DFT results

the Si(001)/TiPt3 interface was studied in r2SCAN with HSE06 band edges (remark: this method failed its lab check), where its electron barrier equals 0.62 eV and its hole barrier equals 0.50 eV.

Within DFT-HSE06, F interstitial at the C49-TiSi2(131)/Si(111) interface (1.3×10¹⁴ cm⁻²) (remark: another sort of site lies lower; a lone dopant may differ; an idealized interface; the same calculation in r2SCAN failed its lab check) is found to have an electron barrier of 0.72 eV and a hole barrier of 0.43 eV.

P4/mmm SrNb4O6(001) on P63mc KSnAs(10-10) was studied in r2SCAN+rVV10 with HSE06 band edges (remark: this method failed a lab check: a barrier's change between two metals on one substrate), where its electron barrier equals 0.91 eV and its hole barrier equals -0.05 eV.

Within r2SCAN with HSE06 band edges, the α-Ga2O3(0001)/ScB12 interface (remark: this method failed its lab check) is found to have an electron barrier of 0.09 eV and a hole barrier of 4.53 eV.

Within r2SCAN with HSE06 band edges, the InAlAs2(001)/YPb2 interface (remark: this method failed its lab check) is found to have an electron barrier of 0.25 eV and a hole barrier of 1.11 eV.

a cubic LaPd3(111) contact to InSe(0001) [P-6m2] was studied in r2SCAN+rVV10 with HSE06 band edges (remark: this method failed a lab check: a barrier's change between two metals on one substrate), where its electron barrier equals 0.32 eV and its hole barrier equals 0.78 eV.

Within r2SCAN+rVV10 with HSE06 band edges, Nb(110) on Si2N2O(110) (sinoite structure) is found to have an electron barrier of 3.39 eV.

a C40 NbGe2(10-11) contact to hexagonal BeO(10-10) was studied in r2SCAN+rVV10 with HSE06 band edges (remark: this method failed a lab check: a barrier's change between two metals on one substrate), where its electron barrier equals 5.04 eV and its hole barrier equals 4.56 eV.

monolayer SnSe2 on a TiN(110) electrode was studied in r2SCAN+rVV10 with HSE06 band edges (remark: the sheet didn't stay whole; this method failed a lab check: a barrier's change between two contacts, against spectra), where its electron barrier equals 0.003 eV and its hole barrier equals 1.432 eV.

a cubic Co2MnGa(100) contact to cubic PtP2(100) was studied in r2SCAN+rVV10 with HSE06 band edges (remark: this method failed a lab check: a barrier's change between two metals on one substrate), where its electron barrier equals 0.87 eV and its hole barrier equals 0.88 eV.

Within r2SCAN with HSE06 band edges, the ZnO(10-10)/Pd2Ge interface (remark: this method failed its lab check) is found to have an electron barrier of 0.14 eV and a hole barrier of 2.36 eV.

La0.8Hf0.2O0.97N0.42 on a 4H-SiC substrate was studied in r2SCAN with hybrid band edges (remark: a learned potential made the glass; this method failed a lab check: barrier for electrons), where its electron barrier equals -0.214 eV.

Within r2SCAN with HSE06 band edges, the InP(001)/Y5Ge3 interface (remark: this method failed its lab check) is found to have an electron barrier of 0.20 eV and a hole barrier of 1.14 eV.

monolayer SnO on a PtTe electrode was studied in r2SCAN+rVV10 with HSE06 band edges (remark: this method failed a lab check: a barrier's change between two contacts, against spectra), where its electron barrier equals 2.362 eV and its hole barrier equals 1.626 eV.

Ru2Si on Si(001), with segregated Ca was studied in r2SCAN with HSE06 band edges (remark: this method failed its lab check), where its electron barrier equals 0.29 eV and its hole barrier equals 0.83 eV.

CuPd(110) on β-silicon nitride-structured Si3N4(0001) was studied in r2SCAN+rVV10 with HSE06 band edges, where its electron barrier equals 4.07 eV.